First-principles data

[r2SCAN meta-GGA] amorphous Al50Si40La10 oxide (remark: a learned potential made the glass): form. energy = -3.098 eV/atom
[r2SCAN with HSE06's shift] arsenic-tellurium-selenium glass (10 at.% As, 13 at.% Te and 77 at.% Se) (remark: a learned potential made the glass): refractive index n at λ = 1550 nm = 3.050
[r2SCAN with HSE06's shift] germanium-arsenic-tellurium glass (29 at.% Ge, 40 at.% As and 31 at.% Te) (remark: a learned potential made the glass; this method failed a lab check: Tauc gap, between like materials): calculated E_g (Tauc) = 0.523 eV
[r2SCAN+rVV10] (Ge₀.₅₉Zr₀.₂₂Hf₀.₁₉)O₂ glass (remark: a learned potential made the glass): volumetric mass density = 5.524 g/cc, tensile modulus = 96.3 GPa, average cation coordination number = 5.18, bond length averaged over all bonds = 1.953 Å, energy of formation from the elements = -2.52 eV/atom
[r2SCAN with HSE06's shift] Si₂₉.₅Ca₁₃.₉O₂₃.₈N₃₂.₈ glass (remark: a learned potential made the glass): calculated E_g (Tauc) = 4.82 eV, refractive index n at λ = 633 nm = 1.869
[r2SCAN+rVV10] Al-Ti-Te-O glass (cation ratio Al:Ti:Te = 34:13:53) (remark: a learned potential made the glass): volumetric mass density = 4.672 g/cc, tensile modulus = 64.0 GPa, average cation coordination number = 4.32, bond length averaged over all bonds = 1.889 Å, energy of formation from the elements = -2.03 eV/atom
[r2SCAN meta-GGA] Al₂₉.₁Si₁₀.₂O₅₄N₆.₇ glass (remark: a learned potential made the glass): static k value = 7.83
[r2SCAN meta-GGA] amorphous In57Hf25Zn18 oxide (remark: a learned potential made the glass): static k value = 16.6
[r2SCAN meta-GGA] Al₃₄Hf₈.₅O₃₆.₂N₂₁.₃ glass (remark: a learned potential made the glass): static k value = 11.7
[r2SCAN+rVV10] amorphous Sb24As18Te58 (remark: a learned potential made the glass): volumetric mass density = 5.705 g/cc, tensile modulus = 20.4 GPa, CN_avg = 2.64, bond length averaged over all bonds = 2.807 Å, energy of formation from the elements = 0.0496 eV/atom
[r2SCAN+rVV10] germanium-phosphorus-tellurium-selenium glass (44 at.% Ge, 14 at.% P, 24 at.% Te and 18 at.% Se) (remark: a learned potential made the glass): volumetric mass density = 4.869 g/cc, tensile modulus = 30.4 GPa, CN_avg = 3.03, bond length averaged over all bonds = 2.527 Å, energy of formation from the elements = 0.0221 eV/atom
[r2SCAN+rVV10] (Zr₀.₉Ge₀.₀₅Te₀.₀₅)O₂ glass (remark: a learned potential made the glass): volumetric mass density = 5.435 g/cc, tensile modulus = 133 GPa, average cation coordination number = 6.34, bond length averaged over all bonds = 2.120 Å, energy of formation from the elements = -3.43 eV/atom
[r2SCAN+rVV10] Hf-Si-Al-O glass (cation ratio Hf:Si:Al = 44:35:21) (remark: a learned potential made the glass): volumetric mass density = 5.614 g/cc, tensile modulus = 113 GPa, average cation coordination number = 5.09, bond length averaged over all bonds = 1.914 Å, energy of formation from the elements = -3.31 eV/atom
[HSE06 hybrid DFT] arsenic-antimony-tellurium glass (23 at.% As, 24 at.% Sb and 53 at.% Te) (remark: a learned potential made the glass): calculated band gap excluding tail states = 1.23 eV
[r2SCAN meta-GGA] (Hf₀.₅₁Ti₀.₂₇Si₀.₂₂)O₂ glass (remark: a learned potential made the glass): static k value = 16.6
[r2SCAN with HSE06's shift] Si₂₀Al₁₂.₂Zr₇.₁O₃₇.₇N₂₃.₁ glass (remark: a learned potential made the glass): calculated E_g (Tauc) = 3.85 eV, refractive index n at λ = 633 nm = 1.889
[r2SCAN meta-GGA] Hf₂₈Si₉.₈O₃₅.₅N₂₆.₇ glass (remark: a learned potential made the glass): static k value = 18.4
[r2SCAN+rVV10] amorphous In67Zn21Sn12 oxide (remark: a learned potential made the glass): volumetric mass density = 6.664 g/cc, tensile modulus = 110 GPa, average cation coordination number = 5.36, bond length averaged over all bonds = 2.122 Å, energy of formation from the elements = -1.73 eV/atom
[r2SCAN+rVV10] Si₃₃.₆Ca₂.₅O₅₂.₄N₁₁.₅ glass (remark: a learned potential made the glass): volumetric mass density = 2.443 g/cc, tensile modulus = 91.7 GPa, average cation coordination number = 4.12, bond length averaged over all bonds = 1.733 Å, energy of formation from the elements = -2.59 eV/atom
[r2SCAN with HSE06's shift] In-Si-Zn-Hf-O glass (cation ratio In:Si:Zn:Hf = 73:12:10:5) (remark: a learned potential made the glass): refractive index n at λ = 633 nm = 2.021
[r2SCAN with HSE06's shift] Si₂₉.₉Ca₁₃.₄O₂₃.₈N₃₂.₉ glass (remark: a learned potential made the glass): calculated E_g (Tauc) = 4.82 eV, refractive index n at λ = 633 nm = 1.864
[r2SCAN+rVV10] amorphous Ge31Si9Te43S17 (remark: a learned potential made the glass): volumetric mass density = 4.566 g/cc, tensile modulus = 22.4 GPa, CN_avg = 2.79, bond length averaged over all bonds = 2.531 Å, energy of formation from the elements = -0.0966 eV/atom
[r2SCAN with HSE06's shift] Hf-Al-Ta-O glass (cation ratio Hf:Al:Ta = 62:30:8) (remark: a learned potential made the glass): calculated E_g (Tauc) = 5.29 eV, refractive index n at λ = 633 nm = 2.003
[r2SCAN with HSE06's shift] Si-Zr-Al-Ti-O glass (cation ratio Si:Zr:Al:Ti = 47:24:23:6) (remark: a learned potential made the glass): calculated E_g (Tauc) = 4.92 eV, refractive index n at λ = 633 nm = 1.725
[r2SCAN+rVV10] Sn-Zn-Ge-In-O glass (cation ratio Sn:Zn:Ge:In = 54:25:16:5) (remark: a learned potential made the glass): volumetric mass density = 6.157 g/cc, tensile modulus = 119 GPa, average cation coordination number = 5.36, bond length averaged over all bonds = 2.026 Å, energy of formation from the elements = -1.72 eV/atom
[r2SCAN meta-GGA] amorphous Si58Mg33Y9 oxynitride with 20% N (remark: a learned potential made the glass): static k value = 8.74
[r2SCAN meta-GGA] Si₂₉.₆Mg₁₀.₄O₄₀.₈N₁₉.₂ glass (remark: a learned potential made the glass): form. energy = -2.242 eV/atom
[r2SCAN with HSE06's shift] Al₂₃.₈Y₁₃.₈Hf₄.₂O₄₅.₅N₁₂.₈ glass (remark: a learned potential made the glass): calculated E_g (Tauc) = 4.33 eV, refractive index n at λ = 633 nm = 1.971
[HSE06 hybrid DFT] germanium-arsenic-tellurium-selenium glass (31 at.% Ge, 27 at.% As, 28.1 at.% Te and 13.9 at.% Se) (remark: a learned potential made the glass): calculated band gap excluding tail states = 1.47 eV
[r2SCAN with HSE06's shift] Al-Ti-Zr-Hf-O glass (cation ratio Al:Ti:Zr:Hf = 29:27:25:19) (remark: a learned potential made the glass): calculated E_g (Tauc) = 4.39 eV, refractive index n at λ = 633 nm = 2.108
[r2SCAN with HSE06's shift] Ta-Si-La-O glass (cation ratio Ta:Si:La = 68:24:8) (remark: a learned potential made the glass): calculated E_g (Tauc) = 4.90 eV, refractive index n at λ = 633 nm = 1.961
[r2SCAN meta-GGA] Si-Ge-P-O glass (cation ratio Si:Ge:P = 67:22:11) (remark: a learned potential made the glass): static k value = 4.28